Calculated properties

[PBEsol+DMFT] NbTaCr₂C₄ [Cmmm]: largest local d moment surviving at long times in the paramagnet = 1.853 μ_B, max. instantaneous d moment = 2.505 μ_B
[PBEsol+DMFT] Ir2RhCo4Ni [P4/mmm]: largest local d moment surviving at long times in the paramagnet = 0.499 μ_B, max. instantaneous d moment = 1.580 μ_B, mass enhancement m*/m = 1.638
[PBEsol+DMFT] Al₄Cr₃ [I4/mmm]: largest local d moment surviving at long times in the paramagnet = 1.852 μ_B, max. instantaneous d moment = 2.588 μ_B
[PBEsol+DMFT] Co₅Y₂P₂ [P4/mmm]: largest local d moment surviving at long times in the paramagnet = 0.488 μ_B, max. instantaneous d moment = 1.470 μ_B, mass enhancement m*/m = 1.601